Calculated properties

According to DFT-r2SCAN, TlCuPtMg [F-43m] has a near-Fermi-level density of states (DOS, window half-width ≈ 0.2 eV) of 0.292 states/eV per atom and a ⟨v_F⟩ of 11.42 10⁵ m/s. At the MACE-MPA-0 (machine-learned potential) level, PdZnP [F-43m] shows a lowest optical phonon frequency at Γ (imaginary shown as negative) of 80.26 cm-1. According to DFT-r2SCAN, FrPdH2 [Cmcm] has a near-Fermi-level density of states (DOS, window half-width ≈ 0.4 eV) of 0.121 states/eV per atom. At the DFT-HSE06 level, ZnOsNa2C6N6 [Fm-3m] shows a computed minimum direct band gap of 3.942 eV and a median optical transition energy E_med of 9.429 eV.